Simulation summary

Crystal & Space group & System & Theory & Remark & Result \\
\hline
Zn$_4$Te$_3$Se & P-43m, cubic & - & HSE06+D3 & - & calculated band gap 2.1 eV \\
(100) La$_4$GeSe$_3$ surface & I4/mmm, tetragonal & - & DFT (r2SCAN) & - & E$_{vac}$ − E$_F$ 2.6 eV \\
Mn5Si3-type Ti$_5$Si$_3$ & - & Be interstitial defect & DFT (r2SCAN) & - & binding energy of an extra beryllium atom to the host lattice -0.83 eV; ΔV$_{rel}$(Be_i) 7.5 Å³; change in total cell magnetisation on addition of one beryllium atom 0.22 μB \\
SmGaTe$_2$ & P2$_1$/m, monoclinic & - & HSE06+D3 & - & cell volume per atom 26 Å^3/atom \\
TiTaN2 & P4/mmm & (210) surface & r2SCAN+rVV10 & - & surface energy per unit area 2.1 J m⁻² \\
(110) KNa$_2$CuO$_2$ surface & I4mm, tetragonal & - & r2SCAN+rVV10 & may be polar & surface energy per unit area 1.0 J m⁻² \\
Hf$_2$Co$_{21}$B$_6$ & Fm-3m, cubic & - & DFT (r2SCAN) & - & heat of formation -0.2 eV per atom \\
Pd7Se2 & P21/c & (001) surface & r2SCAN+rVV10 & perhaps lowered by a distortion & surface energy per unit area 1.3 J m⁻² \\
ZrAuCd & P6$_3$/mmc, hexagonal & - & DFT (r2SCAN) & - & K$_0$ 126 GPa \\
HfZrC2 & P4/mmm & (110) surface & DFT (r2SCAN) & - & E$_{vac}$ − E$_F$ 4.1 eV \\
Mn$_3$FeAl$_4$ & P4/mmm, tetragonal & - & r2SCAN, from the Fermi surface & - & mean plasma frequency 3.59 eV \\
ZrZn2Ga & P4/mmm & (111) surface & DFT (r2SCAN) & - & surface energy per unit area 1.7 J m⁻² \\